1. vacancy-mediated diffusion of substitutional Mn paired with a vacancy on the Al sublattice along the Σ3 (111)[1-10] symmetric tilt boundary of CsCl-type IrAl: r²SCAN (remark: not checked against measurements) defect formation energy at the boundary minus that of the same defect in bulk IrAl 1.83 eV